DFT results

Formula  Symmetry  Functional  Average volume per atom [A^3/atom]
Na6InBr8  Fm-3m  r²SCAN+rVV10  27.3
CoRhPd2As2  P-4m2  r²SCAN  14.6
Nb5GaGe2  I4/mcm  r²SCAN  16.7
Au8ZnAl2  P-1  r²SCAN  17.1